Computed values

- bare Mo(110) surface, surface Mo atom (bonded to 10 Mo, and to C of the adsorbate; 0.1 Å above the adsorbate-free surface's top heavy atom; one of 2 alike) beside reacted tricarbonyl(2,3-dimethylbutadiene)ruthenium (split into C8H10O2Ru (on Mo) and CO (on Mo)), surface concentration Γ = 0.89 nm⁻²: r2SCAN ΔSCF on r2SCAN+rVV10 geometries (remark: its lab check passed, but had no case like this; other products may be lower) Fermi-referenced Mo 3d5/2 XPS binding energy calibrated to a single measured peak 227.71 eV, ΔEB(Mo 3d5/2) relative to the substrate line -0.18 eV, initial-state part of BE(Mo 3d5/2) − BE(substrate Mo 3d5/2) -0.14 eV, Mo 3d5/2 final-state shift vs. the substrate line -0.04 eV